Calculated properties

DFT-r2SCAN predicts that In1 La2 Pt2 (space group #127) has an enthalpy of formation of -1.2 eV per atom.

r²SCAN+rVV10 predicts that Ag1 Gd1 Te4 Tl1 (space group #129) has an enthalpy of formation of -0.7 eV per atom.

DFT-r2SCAN predicts that pyrite-type OsO₂ has an enthalpy of formation of -1.0 eV per atom. When OsO2 (P42/mnm) is measured, the formation enthalpy is -70.4 kcal/mol, or -1.02 eV/atom (298 K).

r²SCAN+rVV10 gives Rb1 S5 Sb1 Y2 (space group #36) an enthalpy of formation of -1.7 eV per atom.

DFT-r2SCAN predicts that Be1 C4 Sr1 (space group #155) has an enthalpy of formation of 0.2 eV per atom.

r²SCAN+rVV10 gives Eu2 O4 V1 (space group #139) an enthalpy of formation of -3.2 eV per atom.

DFT-PBE predicts that B1 N2 Na3 (space group #136) has an enthalpy of formation of -0.5 eV per atom.

DFT-PBE gives Mg1 Mn1 O6 Y2 (space group #14) an enthalpy of formation of -2.9 eV per atom.

r²SCAN+rVV10 gives As2 Ge2 Sn5 Te10 (space group #166) an enthalpy of formation of -0.1 eV per atom.

DFT-r2SCAN predicts that As2 Mg1 O10 Ti2 (space group #14) has an enthalpy of formation of -2.4 eV per atom.

DFT-r2SCAN gives Bi2 Pb13 Pd2 (space group #87) an enthalpy of formation of 0.0 eV per atom.

DFT-r2SCAN predicts that LuSc2Hf6 (space group C2/m) has an enthalpy of formation of 0.0 eV per atom.